TaC2 (space group P6/mmm) / r²SCAN / ΔHf: 1.4 eV per atom
orthorhombic Ta2NbIr3Ga3 (space group Ama2, #40) / LDA (remark: doubtful: it includes the strain energy of another functional's geometry) / ΔHf: -0.6 eV per atom
tetragonal KCoF3 (space group P4/mmm, #123) / optB86b-vdW / ΔHf: -2.3 eV per atom
trigonal MgBeCd2Te4 (space group P3m1, #156) / GGA-PBEsol / ΔHf: -0.4 eV per atom
tetragonal BaSe2O (space group P-42_1m, #113) / GGA-PBEsol / ΔHf: -1.1 eV per atom
tetragonal CaPt2As (space group I-42d, #122) / PET-OMat-S (machine-learned potential) / ΔHf: -0.6 eV per atom
monoclinic GaAl4B3As8 (space group Cm, #8) / SevenNet-0 (machine-learned potential) / ΔHf: -0.1 eV per atom
KAlTe2 (space group Cccm) / PBEsol+D3 (remark: doubtful: it includes the strain energy of another functional's geometry) / ΔHf: -0.7 eV per atom
monoclinic Cu2HgPbS3Se (space group Cc, #9) / HSE (remark: doubtful: it includes the strain energy of another functional's geometry) / ΔHf: -0.2 eV per atom
tetragonal AgAlZrSe4 (space group I-4, #82) / r²SCAN / ΔHf: -1.0 eV per atom
monoclinic Y3Sc3C2 (space group C2/m, #12), ordered C2/m structure with 61% unlike-atom pairs / GGA-PBEsol / ΔHf: -0.2 eV per atom
trigonal In2Sn2O5 (space group P-3m1, #164) / TM (remark: doubtful: it includes the strain energy of another functional's geometry) / ΔHf: -1.3 eV per atom
trigonal Sn3Br2I4 (space group P-3m1, #164) / LDA (remark: doubtful: it includes the strain energy of another functional's geometry) / ΔHf: -0.9 eV per atom
rhombohedral NaSbTe2 (space group R3m, #160) / WC (remark: doubtful: it includes the strain energy of another functional's geometry) / ΔHf: -0.4 eV per atom
monoclinic Sc4AlSiNO8 (space group P2_1/c, #14) / MACE-MPA-0 (machine-learned potential) / ΔHf: -3.2 eV per atom
cubic WCo4Al (space group F-43m, #216) / GGA-PBEsol / ΔHf: -0.1 eV per atom
tetragonal La2RhPt3Ge4 (space group P-4m2, #115) / PET-OMAD-S (machine-learned potential) / ΔHf: -1.0 eV per atom
HfTa2SiC4 (space group P3m1) / PET-MAD-S 1.6 (machine-learned potential) / ΔHf: -0.2 eV per atom
AlSe2 (space group Pa-3) / r²SCAN+rVV10 (remark: doubtful: it includes the strain energy of another functional's geometry) / ΔHf: -0.6 eV per atom
Hf2VIn (space group P4/mmm) / RPA@r²SCAN / ΔHf: -0.1 eV per atom
monoclinic NaGaAs (space group C2/m, #12) / r²SCAN / ΔHf: -0.5 eV per atom
Zn4TeSSe2 (space group P1) / r²SCAN / ΔHf: -0.8 eV per atom
tetragonal Ba2AgCd4Al3 (space group P-4m2, #115) / HSE (remark: doubtful: it includes the strain energy of another functional's geometry) / ΔHf: -0.2 eV per atom
monoclinic La2Cu2Au3 (space group C2/m, #12) / r²SCAN / ΔHf: -0.6 eV per atom
monoclinic SrMg2Ti2O7 (space group Cm, #8), ordered Cm structure with 50% unlike-atom pairs / SevenNet-0 (machine-learned potential) / ΔHf: -2.9 eV per atom
trigonal PdTeSe (space group P-3m1, #164) / r²SCAN (remark: doubtful: it includes the strain energy of another functional's geometry) / ΔHf: -0.3 eV per atom
Al5NAs2P2 (space group R3m) / rVV10 / ΔHf: -0.5 eV per atom
tetragonal Sr2Ni3ZnGa4 (space group P-4m2, #115) / AM05 (remark: doubtful: it includes the strain energy of another functional's geometry) / ΔHf: -0.3 eV per atom
RhPdNi2Ge2 (space group P4mm) / GGA-PBEsol / ΔHf: -0.5 eV per atom
tetragonal Ag2AuIn (space group P4/mmm, #123) / AM05 / ΔHf: -0.1 eV per atom
tetragonal SrAuIn3 (space group I4mm, #107) / r²SCAN+D3(BJ)+SOC / ΔHf: -0.6 eV per atom
trigonal Ca3HfMn2O9 (space group P-3m1, #164) / r²SCAN / ΔHf: -3.0 eV per atom